Simulation summary

Task: estimate the DFT (r2SCAN) result for tetragonal ordered Ta₀.₈Nb₀.₂ (No. 87).
Answer: spectral width of the hyperbolic regime 0.00 eV and average interband contribution to Im(ε) in the 800–2500 nm range 13

Task: estimate the DFT (r2SCAN) result for L12 ZnPt₃ (No. 221).
Answer: avg. Bader charge (Pt) -0.27 e and avg. Bader charge (Zn) 0.82 e

Task: estimate the r2SCAN+U+rVV10 result for trigonal Fe₂MnI₆Br₂ (No. 147).
Answer: valence-band separation E_v1 − E_v2 within the VBM spin channel 0.00 eV

Q: What does DFT (r2SCAN) give for HfAgZn (P-6m2)?
A: The electric field gradient V_zz at Hf is -7.11 ×10²¹ V/m², the Hf quadrupolar asymmetry parameter η_Q is 0.00, the size of the Hf NMR quadrupolar coupling C_Q is 579 MHz, the frequency of the uppermost Hf NQR line is 124 MHz, the electric field gradient V_zz at Ag is 9.50 ×10²¹ V/m² and the Ag quadrupolar asymmetry parameter η_Q is 0.00.

Q: What does DFT (r2SCAN) give for rhombohedral La₂RhAl₃ intermetallic (No. 166)?
A: The electric field gradient V_zz at La is 5.70 ×10²¹ V/m², the La quadrupolar asymmetry parameter η_Q is 0.00, the size of the La NMR quadrupolar coupling C_Q is 28.4 MHz, the frequency of the uppermost La NQR line is 6.08 MHz, the electric field gradient V_zz at Rh is 1.49 ×10²¹ V/m² and the Rh quadrupolar asymmetry parameter η_Q is 0.00.

Task: estimate the r2SCAN+rVV10 result for Ba5BiI5 (C2/m).
Answer: DOS at the Fermi level 0.43 per eV per atom

Task: estimate the DFT (r2SCAN) result for tetragonal Mg₄RhCu intermetallic (No. 97).
Answer: volume-specific absorption cross-section σ_abs/V of a small sphere in H₂O (400–700 nm) 18 μm²/μm³ and volume-specific absorption cross-section σ_abs/V of a small sphere in H₂O (700–1350 nm) 3.9 μm²/μm³

Task: estimate the r2SCAN with spin–orbit coupling result for triclinic C₆H₆AgN₃O₅ (No. 2).
Answer: bandgap (r2SCAN, SOC included) 1.99 eV